Computed values

We ran r²SCAN+rVV10 on SiMe3(OH) adsorbed on bare monoclinic HfO2(-111) (molecular adsorption, coverage 0.76 nm⁻²) (remark: at best metastable, as a reacted form is lower in r2SCAN+rVV10) and found that its d_min(O_ads-Hf_surf) is 2.25 Å, its closest H···O hydrogen-bonding contact from adsorbate O-H to the acceptor O is 1.76 Å, its maximum change in O–H bond length upon adsorption is 0.048 Å, its maximum change in Si–O bond length upon adsorption is 0.030 Å and its maximum change in Si–C bond length upon adsorption is -0.014 Å.